First-principles data

reaction Rh(EtCp)(cod)* → Rh(cyclo[C(CHCH3)CHCHCHCH])(cod)* + H* on Rh(211) precovered with 7.9 NH per nm², 1.78 nm² cell, cod: 1,5-cyclooctadiene by optB88-vdW//rev-vdW-DF2 (remark: the same calculation in rev-vdW-DF2 missed its lab check on clean surfaces' barriers; any barrier to entering the layer is left out) → energy of the transition state relative to the gas-phase reactant -0.32 eV
MgO [Fm-3m], Na substituting for Mg adjacent to Al substituting for Mg, energetically preferred configuration in each charge state by DD-r2SCAN (remark: not checked against measurements) → lowest principal value of the elastic dipole (positive if it expands the crystal) (charge 0) -0.8 eV, middle principal value of the elastic dipole (positive if it expands the crystal) (charge 0) 0.7 eV, highest principal value of the elastic dipole (positive if it expands the crystal) (charge 0) 1.4 eV
Si2CN4 [Aea2], Pd interstitial by HSE06 (remark: a lower state may be missing; less sure for a partly filled d or f shell; a charge may not be stable; the host's gap may be too narrow; this method missed its lab check) → transition level above valence band (0/-1) 4.25 eV, transition level below conduction band (0/-1) 1.53 eV, transition level above valence band (-1/-2) 4.28 eV, transition level below conduction band (-1/-2) 1.50 eV
the reaction Al(N(CH3)2)2(acac)* → Al(N(CH3)2)2* + acac* on Al/Ru-terminated RuAl(110), acac: acetylacetonate by harmonic transition-state theory on RPBE//rev-vdW-DF2 (remark: the reactant is unbound in this method, so this means little) → log10 of the forward rate constant in s⁻¹ (200 °C) 9.4, log10 of the forward rate constant in s⁻¹ (300 °C) 10.2, log10 of the forward rate constant in s⁻¹ (400 °C) 10.7
α-quartz SiO2, Tc substituting for Si, charge -1, spin 2, about C2 symmetry, nucleus: O with 1 Si at 1.57 Å and 1 Tc at 1.93 Å, 1.93 Å from the atom with the most spin, mean of 2 alike by r2SCAN on HSE06 geometries (remark: in a test radical the isotropic part was over 25% off the all-electron value) → isotropic ¹⁷O hyperfine coupling a -10.9 MHz, axial ¹⁷O hyperfine coupling b (A∥ = a + 2b) 2.20 MHz
vapor-phase reaction between Cu(dmap)2 and a free H atom that yields Cu(CH3N(CH3)CH2C(CH3)O)(dmap) and H2, dmap: 1-dimethylamino-2-propoxide by transition-state theory with Eckart tunneling on ωB97M-V//ωB97X-D3(BJ) (remark: not checked against measurements; spin-contaminated) → log10 of the rate constant in cm³ molecule⁻¹ s⁻¹ (100 °C, high-pressure limit) -11.8, log10 of the rate constant in cm³ molecule⁻¹ s⁻¹ (200 °C, high-pressure limit) -11.5, log10 of the rate constant in cm³ molecule⁻¹ s⁻¹ (300 °C, high-pressure limit) -11.4, log10 of the rate constant in cm³ molecule⁻¹ s⁻¹ (400 °C, high-pressure limit) -11.2
Al7BN8 [Cm], Bi substituting for Al, ordered compound, not a random alloy, Wyckoff site 4b, 4 × N at d_avg = 1.88 Å by HSE06 → distance from the Bi atom to its nearest neighbour, N (charge -1) 2.14 Å, displacement of the Bi atom from the lattice site (charge -1) 0.22 Å, distance from the Bi atom to its nearest neighbour, N (charge -2) 2.17 Å, displacement of the Bi atom from the lattice site (charge -2) 0.27 Å
2H-WS2 [P63/mmc], N substituting for S, 2H polytype, at the measured lattice, charge -1, C3v symmetry, local vibrational mode: the 2nd highest of 3, 2-fold degenerate by r²SCAN → isotope shift of the harmonic wavenumber (¹⁵N in place of ¹⁴N at the defect's N) -18.9 cm-1
a bilayer of GaSe-type Ga2SSe (S-Ga-Ga-Se from the bottom) on SnS2 in AbC CaaC stacking, sites lettered from the bottom, anions in capitals, strained to a common lattice by optB86b-vdW (remark: not checked against measurements) → electrostatic potential step (vacuum above minus below) 285.1 mV
initially bare CoSi2(111), ending in a Si-Co-Si trilayer, after adsorbing 3.6 O per nm², removal of one surface atom as SiO(g), 1.10 nm² cell by r2SCAN+rVV10 (remark: not checked against measurements; a rebuilt layer, which a real surface needn't reach; an upper bound) → removal energy (at the easiest site found, with any ligands taken from the surface) 4.61 eV
hydroxylated monoclinic HfO2(-111), with 2.3 terminal OH and 2.3 bridging OH per nm², etch step HCl(g) → Cl (on 1 Hf) + H (on 1 O), with the surface's H-O formed, and O-H parted (HCl splitting its H-Cl bond, starting over Hf and O), 1.31 nm² cell by r2SCAN+rVV10 (remark: not checked against measurements; no saddle was found; the barrier from the intact adsorbed state is unknown) → activation barrier (from the start of the path) 0.00 eV
ordered Hf0.5Zr0.5O2 [Pc], N substituting for O adjacent to N substituting for O, polar orthorhombic phase, Hf and Zr in alternate (001) planes, charge -1, spin 1/2, on the O site with 2 Hf and 1 Zr at a mean 2.11 Å and the O site with 2 Hf and 2 Zr at a mean 2.19 Å, about C1 symmetry, nucleus: Zr with 5 O at 2.06 to 2.29 Å and 2 N at 2.09 to 2.21 Å, 2.21 Å from the atom with the most spin by r2SCAN on HSE06 geometries (remark: this charge is never the stable one; the isotropic part is numerically unsure by about 3 MHz; the isotropic part lacks core polarization; in a test radical the isotropic part was over 25% off the all-electron value) → isotropic ⁹¹Zr hyperfine coupling a 14.3 MHz
Zr3Al [Pm-3m], randomly placed Zr atoms on Al sites, 5.8 per 100 lattice sites, or 23% of the Al sites by PBEsol → density 6.29 g/cm³, volume change from the perfect crystal with as many sites (uncertain by 0.5 points or more) 2.7 %
otherwise hydrogen-terminated Si(110) surface, gain peak (mostly the scissor of BH2 bonded to Ge) in the infrared difference spectrum (after less before, reacting groups only, field normal to the surface, 20 cm-1 line width) of the step BH3(g) → BH2* + H* (at two bonded surface atoms (bare Ge and bare Ge)), cell covering 1.3 square nanometres by r2SCAN+rVV10 (remark: the product may have lower forms) → harmonic wavenumber 1120 cm-1
carbon diffusion along the Σ=5 (001) twist boundary of face-centred cubic Cu by PBEsol (remark: the same calculation in r2SCAN missed its lab check; may depend on the cell's width) → activation energy including any defect formation (along [-130]) 0.74 eV, activation energy in the easiest direction minus the bulk's -0.46 eV, activation energy in the easiest direction minus the bulk's, plus the segregation energy -1.37 eV
amorphous In-Ga-Zn oxide (In:Ga:Zn = 2:1:1), Zn atom (neighbours O at 1.94, 1.96, 1.98 and 2.01 Å; nearest metal Zn at 2.77 Å), defect-free, quenched sample 8 by r2SCAN ΔSCF (remark: not checked against measurements; a learned potential made the glass) → core-level Zn 2p binding-energy shift (relative to its element's mean in the defect-free film) -0.34 eV
4H-SiC, P substituting for Si adjacent to Mg substituting for Si, 4H polytype, charge 0, spin 1/2, on the quasi-cubic site of Si and the quasi-cubic site of Si, about C1 symmetry, nucleus: C with 3 Si at 1.85 to 1.87 Å and 1 Mg at 2.19 Å, with the most spin by DD-PBE0 on HSE06 geometries → isotropic ¹³C hyperfine coupling a 39.6 MHz, axial ¹³C hyperfine coupling b (A∥ = a + 2b) 47.8 MHz, net spin on the atom (in its Voronoi cell) 0.505 electrons
reactant complex of the gas-phase insertion MoHCp(CO)3 + SiH2 → Mo(SiH3)Cp(CO)3, calculated as a singlet by ωB97M-V//ωB97X-D3(BJ) (remark: not checked against measurements) → enthalpy at 298 K relative to the separated reactants -59.6 kJ/mol
reaction MoCp(CO)2(NO)* → MoCp(CO)2* + NO* on Mo(110) precovered with 9.1 CO per nm², 1.75 nm² of surface per periodic cell by RPBE//rev-vdW-DF2 (remark: the barrier may be too high, as the path starts above the reactants' lowest state; the saddle has no imaginary mode on a rigid slab; a lower path, on which other bonds change too, may exist) → energy of the transition state less that on the clean surface, both relative to the gas 3.44 eV
Cu in place of Mo at the coincidence heterointerface of tetragonal MoSi2(110) and O-terminated trigonal α-quartz SiO2(0001), solute on an Mo site, 1.3 Å from the interface, 1.59 nm²/solute, 9:7 matched surface cells, rotated 19°, SiO2 strained by 4.4%/4% by r²SCAN (remark: not checked against measurements; an idealized interface, with no sites tried inside the SiO2; the partner has distorted) → segregation energy from a substitutional site in bulk MoSi2 (negative if bound) -3.21 eV
clean (001) surface of monoclinic ZrO2, ordered monolayer of the sulfonic acid C10H5F17O3S (R-SO3H → RSO3* + H*, R = 1H,1H,2H,2H-perfluorodecyl, H* on a surface anion), 3.73 molecules per square nanometre, with 1 in the computational cell by r2SCAN+rVV10 on rev-vdW-DF2 geometries (remark: this kind of calculation missed its lab check; such changes were mostly too negative; the surface may rebuild to a lower form) → change in work function on coating (the step in the vacuum level, with no band bending) 0.82 eV
cubic Y2O3 [Ia-3], vacancy-mediated F diffusion on the O sublattice, path: the lowest for long-range travel, charge +3 by HSE06 (remark: the pair may not be bound; a rival form or path lies close; not checked against measurements) → lowest principal value of the saddle's elastic dipole less the ground state's orientation average (positive if it expands the crystal) -1.5 eV, middle principal value of the saddle's elastic dipole less the ground state's orientation average (positive if it expands the crystal) 3.9 eV, highest principal value of the saddle's elastic dipole less the ground state's orientation average (positive if it expands the crystal) 7.0 eV
Ru(0001)-(2×2)-O (hcp hollow, 1/4 ML), gain peak (mostly the symmetric C-H stretch of CH3 bonded to N; the higher in wavenumber of 2 such) in the infrared difference spectrum (after less before, reacting groups only, field normal to the surface, 20 cm-1 line width) of the step Hf(NMe2)4 → Hf(NMe2)3* + NMe2*, cell covering 1.0 square nanometres by r2SCAN+rVV10 (remark: such values missed their lab check in r2SCAN+rVV10; the product may have lower forms) → harmonic wavenumber 2970 cm-1
low-density amorphous InGaZnO4 (4.75 g/cm³), O atom (neighbours Ga at 1.87 Å (which has 4 O), Ga at 1.89 Å (4 O), In at 2.13 Å (5 O)), defect-free cell from quench 6, reconstructed into a lower-energy geometry, 1 eV spectral smearing, energy scale anchored to the experimental peak of ZnO by r2SCAN with a full core hole (remark: not checked against measurements; a learned potential made the glass) → peak cross-section of the O K-edge absorption (1st of 2 peaks) 1.18 Mb, peak cross-section of the O K-edge absorption (2nd of 2 peaks) 0.47 Mb